First-principles data

Cu₂SiCl₆ (space group R3, No. 146)
functional: r2SCAN+D3(BJ)
ΔE_f: -0.92 eV atom⁻¹

Mg₂GeO₄ (space group Imma, No. 74), external pressure of 4 GPa
functional: HSE06
calculated band gap: 5.01 eV
measured: Mg2GeO4 (spinel, Fd-3m): optical gap = 5.1 eV (film, spectroscopic ellipsometry)

YBiO₂S (space group P3m1, No. 156)
functional: PBEsol
volume: 17.1 A^3/atom

NbMoSi₄ (space group C2/m, No. 12), external pressure of 4.5 GPa
functional: r2SCAN
calculated band gap: 0.00 eV